{"compound": "LaRhNiSnSb", "space_group": "P4/nmm", "system": "(1 0 0)-oriented surface, 8.8 Å film", "method": "LDA", "E_vac − EF [eV]": 4.19}
{"compound": "Sc₂IrCo", "space_group": "Fm-3m", "system": "(1 1 0)-oriented surface, 4.4 Å film", "method": "HISS", "remark": "doubtful", "E_vac − EF [eV]": 3.30}